Q: What does r2SCAN give for LaYO3 [P-3m1, trigonal] ((10-10) in-plane biaxial strain of -0.5%)?
A: The theoretical band gap is 4.42 eV.

When C (Fd-3m) is measured, the band gap is 5.5 eV (diamond, bulk).
Q: What does GW (G0W0 from PBE) give for cubic diamond (C)?
A: The theoretical band gap is 5.45 eV.

Task: estimate the r2SCAN result for Sn3VS8 [Pmm2, orthorhombic].
Answer: theoretical band gap 0.00 eV

Task: estimate the PBEsol result for BaScO2I [Cmcm, orthorhombic].
Answer: theoretical band gap 2.95 eV

Q: What does GW (G0W0 from PBE) give for SnPtS4 [P2/m, monoclinic] ((100) in-plane biaxial strain of -0.5%)?
A: The theoretical band gap is 1.46 eV.

Task: estimate the WC result for FeCo4 [C2/m, monoclinic].
Answer: theoretical band gap 0.00 eV

Task: estimate the SCAN result for GaPb3 [P63/mmc, hexagonal].
Answer: theoretical band gap 0.00 eV

Q: What does GW (G0W0 from PBE) give for KAuSeO6 [P312, trigonal] (pressure: 12 GPa)?
A: The theoretical band gap is 3.07 eV.

Q: What does AM05 give for TaNbCN [R3m]?
A: The theoretical band gap is 0.00 eV.

When unstrained Cu2ZnSnSe4 (kesterite) is measured, the band gap is 1.0 eV (direct).
Q: What does HSE06 give for stannite-type Cu2ZnSnSe4 ((001) in-plane biaxial strain of +0.8%)?
A: The theoretical band gap is 0.56 eV.

Q: What does PBE give for Cs2CuInI6 [Fm-3m, cubic] (pressure: 2 GPa)?
A: The theoretical band gap is 0.00 eV.

Task: estimate the PBEsol result for HfSn3S8 [Cmmm, orthorhombic] (pressure: 1.5 GPa).
Answer: theoretical band gap 0.00 eV